Calculated properties

At the DFT (r2SCAN) level, Sr2AgGa (P4/mmm) shows a mean Bader basin volume V<sub>Bader</sub> of Sr of 21.3 Å^3, a mean Bader basin volume V<sub>Bader</sub> of Ag of 37.5 Å^3 and a mean Bader basin volume V<sub>Bader</sub> of Ga of 37.8 Å^3.
At the r2SCAN shifted to the HSE06 gap level, RbCdSbF<sub>6</sub> (P3, No. 143) shows an ordinary-ray index of refraction at a wavelength of 589 nm of 1.65 and a refractive index at 589 nm for light polarized along c of 1.56.
According to DFT (r2SCAN), YScAu6 (Pmm2) has a mean atomic volume of 19 Å³/atom.
At the DFT (r2SCAN) level, Tl<sub>3</sub>Al<sub>2</sub>F<sub>9</sub> (R-3c, No. 167) shows a mean atomic volume of 15 Å³/atom.
According to r2SCAN+rVV10, Cs<sub>2</sub>TaI<sub>5</sub>Cl (I4mm, No. 107) has a m<sub>h</sub>* (ab plane) of 5.9 mₑ and a hole mass parallel to the c-axis of 23 mₑ.
According to r2SCAN+rVV10, H3BO3 (P32) has an electron band mass of 0.58 mₑ.
According to r2SCAN shifted to the HSE06 gap, K<sub>2</sub>GdF<sub>5</sub> (Pnma, No. 62) has a photon energy at which the direct absorption coefficient reaches 1 μm⁻¹ of 9.30 eV, a calculated E<sub>onset</sub> − E<sub>g</sub> of 0.28 eV, a photon energy at which the direct absorption coefficient reaches 10 μm⁻¹ of 9.77 eV, a direct absorption coefficient at 589 nm of 0.00 per μm and a η<sub>max</sub> of an ideal 0.5 μm thick solar cell (direct transitions only) of 0.0 %.
At the DFT (r2SCAN) level, Sr15Ca (P4/mmm) shows a theoretical density of 2.50 g/cm3.
According to DFT (r2SCAN), Sr<sub>2</sub>Pt<sub>3</sub>Zn<sub>4</sub>Sn (P-4m2, No. 115) has a ΔE<sub>f</sub> of -0.7 eV per atom.
According to DFT (r2SCAN), BaAg<sub>2</sub> (P6/mmm, No. 191) has an orbital-resolved DOS at E<sub>F</sub> for Ba 5d (eV⁻¹ per Ba atom) of 0.47 and an orbital-resolved DOS at E<sub>F</sub> for Ag 4d (eV⁻¹ per Ag atom) of 0.019.
According to DFT (r2SCAN), BaMg<sub>4</sub>Si<sub>2</sub> (Cmmm, No. 65) has a maximum ρλ over the transport axes of 29.6 ×10⁻¹⁶ Ω m².
At the DFT (r2SCAN) level, EuO<sub>2</sub> (C2/m, No. 12) shows a b-axis electron effective mass of 6.5 mₑ and an effective mass of electrons along the crystallographic a axis of 20 mₑ.